Simulation summary

amorphous InGaZnO4 (cooled at 270 K/ps), O atom (bonded to 3 In and 1 Ga; 3.34 Å from the defect) at an O vacancy holding one H (charge +1; as H on metal; the missing O was bonded to 2 In and 1 Ga; nearest metals Ga at 1.9 Å, In at 2.3 Å, In at 2.6 Å, Zn at 2.8 Å and In at 3.1 Å) / r²SCAN (remark: not checked against measurements; a learned potential made the glass; without the cell's charged background, about 0.2 eV higher per unit of positive charge; with the core hole its sign may differ) / initial-state O 1s core-level shift (CLS) from the mean O binding energy in the defect-free film: 0.81 eV / defect-induced initial-state shift in the O 1s binding energy of the same atom: 0.29 eV